Simulation summary

RPA@r2SCAN run on ordered Ba0.5Sr0.5HBr2 (Pm) finished: energy of mixing from BaHBr2 and SrHBr2 in the Pm structure = -1.673 meV/atom